{"compound": "TiN on 2.6 nm HfO2 and 0.4 nm SiO2, cap plane with 1 Y, oxygen plane with 2 N", "method": "PBE", "Vth [V]": 0.142, "log₁₀ Jg [A/cm²]": -5.01, "effective workfunction [eV]": 4.34, "separation work [J m⁻²]": 6.85}
{"compound": "TiC/HfO2 (1.9 nm)/SiO2 (0.7 nm) with 3 N in the oxygen plane and 4 Al in the contact plane", "method": "LDA", "Vth [V]": 0.0587, "log₁₀ Jg [A/cm²]": -3.27, "number of channel carriers per unit area [10¹²/cm²]": 9.91, "effective workfunction [eV]": 4.26, "separation work [J m⁻²]": 6.40}